[DFT-HSE06] Y8Si3Te3Se (R-3m), neutral Se interstitial, 30-atom cell, from the pure elements (remark: doubtful: it includes the strain energy of another functional's geometry): formation energy = -4.92 eV
[PET-OMat-S (machine-learned potential)] Zr₇Te (Fm3̄m), neutral antisite Te on the Zr sublattice (next to 12 Zr), 32-atom host supercell, Zr-rich regime: formation energy = -0.02 eV
[WC] Li₃TaSSe₃ (R3m), neutral S vacancy, vs. pure elements, 32 atoms/cell (remark: doubtful: it includes the strain energy of another functional's geometry): formation energy = 4.08 eV
[DFT-PBEsol] Y₂CoZn (Fm3̄m), neutral Y vacancy, vs. pure elements, 32 atoms/cell (remark: doubtful: the cells may be in different spin or electronic states, so their differences needn't come from the stated change): formation energy = 2.77 eV
[SevenNet-0 (machine-learned potential)] MgPt₃ (I4/mmm), neutral antisite Pt on the Mg sublattice, 32-atom host supercell, Mg-rich regime: formation energy = 3.19 eV
[N12] TaCo4Ag (F-43m), neutral O interstitial, 24-atom cell, from the pure elements (remark: doubtful: it includes the strain energy of another functional's geometry): formation energy = -1.06 eV
[r2SCAN-L] ordered CdS₀.₆Se₀.₄ (Immm), neutral S vacancy (site 2 of 2), vs. pure elements, 30 atoms/cell (remark: doubtful: it includes the strain energy of another functional's geometry): formation energy = 2.63 eV
[r2SCAN+D3(BJ)] ordered Sn₀.₆Ge₀.₄Se₂ (P1̄), neutral native Sn interstitial, vs. pure elements, 30 atoms/cell: formation energy = -0.19 eV
[DFT-PBEsol] ordered MgGa₀.₅Al₁.₅O₄ (R3m), neutral antisite Mg on the Al sublattice, vs. pure elements, 56 atoms/cell: formation energy = 3.61 eV
[PET-OMat-S (machine-learned potential)] Sc₂VInN (P4/mmm), neutral N vacancy, vs. pure elements, 30 atoms/cell: formation energy = 4.42 eV
[DFT-PBEsol] Mg₃Ga (P6̄m2), neutral Ga vacancy, 48-atom host supercell, Mg-rich regime (remark: doubtful): formation energy = 0.27 eV
[revTPSS] RuRh₃ (Pm3̄m), neutral Rh vacancy, 32-atom host supercell, Rh-rich regime (remark: doubtful: it includes the strain energy of another functional's geometry): formation energy = 2.74 eV